Simulation summary

According to r2SCAN+rVV10, the (010) surface of Hf2Ge3Te (Cmcm) has a surface energy γ of 0.22 J m⁻².

According to r²SCAN, the (100) surface of Ca2AuSi (C2/m) has a surface energy γ of 0.56 J m⁻².

According to PBE, LaRuB$_2$(101) surface (#62) has a surface energy γ of 1.08 J m⁻².

According to PBE, CsLi$_2$Pt$_3$(0001) surface (#191) (same facet, different termination) has a surface energy γ of 1.25 J m⁻².

At the r²SCAN level, HfPt$_5$(11-20) surface (#189) shows a surface energy γ of 1.81 J m⁻².

At the PBE level, the (11-20) surface of LaAl2Ge2 (P-3m1) shows a surface energy γ of 0.86 J m⁻².

At the r2SCAN+rVV10 level, ZrNiH(021) surface (#63) (spin-paired calculation) shows a surface energy γ of 1.97 J m⁻².

According to r²SCAN, Ac$_2$OsSiAs(001) surface (#129) has a surface energy γ of 0.41 J m⁻².

At the PBE level, ScZr$_3$(112) surface (#139) shows a surface energy γ of 1.40 J m⁻².

At the r²SCAN level, WC-type ZrS(10-11) surface shows a surface energy γ of 1.64 J m⁻².

At the r2SCAN+rVV10 level, Ti$_2$Ni$_2$SnSb(01-15) surface (#160) (spin-paired calculation) shows a surface energy γ of 1.76 J m⁻².

At the PBE level, CsLi$_2$Pt$_6$(0001) surface (#189) (same facet, different termination) shows a surface energy γ of 0.56 J m⁻².

According to r²SCAN, Ba$_2$YO$_3$F(001) surface (#129) has a surface energy γ of 0.40 J m⁻².

At the r²SCAN level, Ba$_2$Pt$_2$SiAs(100) surface (#4) shows a surface energy γ of 0.72 J m⁻².

According to r²SCAN, the (112) surface of WNiP (Pnma) (no spin) has a surface energy γ of 1.29 J m⁻².

According to PBE, RbTa$_2$Se$_4$(0001) surface (#187) (same facet, different termination) has a surface energy γ of 0.44 J m⁻².